Simulation summary

Calculations on the neutral Ru(Ir) defect in Ru₃Ir₂Cu₂Al₃ (P1̄, no. 2) (30-atom supercell, referenced to the pure elements) with PBEsol yield an E_f of 0.6 eV.

With PBEsol, we obtain for the P(O) defect (5-fold site) in BaO₃ (Aea2, no. 41) (with 8.33% phosphorus) (remark: doubtful) a computed maximum bandgap in the neighbourhood of the Fermi energy of 0.881 eV.